Computed values

When gaseous SEt is calculated with PBE0-D3(BJ), the S-C bond length (central atom to ligand) is 1.788 Å, the intrinsic atomic orbital charge on the central S is 0.00 e and the q(S) of the central atom from Bader analysis is -0.04 e.